Simulation summary

compound  symmetry  case  method  binding energy of one added H atom [eV]  volume that one added H atom takes up [Å³]  change of the cell's net moment with one H atom added [μB]
Ti$_7$Ta$_5$Pd$_{16}$  P4/mmm, no. 123  $\mathrm{H_{i}}$ defect  DFT (r2SCAN)  0.47  2.5  0.00